First-principles data

Within r2SCAN meta-GGA, GaAlSbAs (I212121) (remark: doubtful: it includes the strain energy of another functional's geometry) is found to have a GaAlAs2–GaAlSb2 mixing energy (P-4m2 endmembers as reference) of 18.11 meV atom⁻¹.